Computed values

A15 Nb3Sn [Pm-3n] | r2SCAN | average DOS within approximately ±0.4 eV of the Fermi level 1.123 states/eV per atom
3C-Ag | PBE | average DOS within approximately ±0.4 eV of the Fermi level 0.290 states/eV per atom
RuOsSi2 [P4/mmm] | LDA | average DOS within approximately ±0.4 eV of the Fermi level 0.150 states/eV per atom | mixing enthalpy with respect to Pm-3m OsSi and Pm-3m RuSi 2.527 meV/atom
AlCu [P4/mmm] | r2SCAN | average DOS within approximately ±0.4 eV of the Fermi level 0.278 states/eV per atom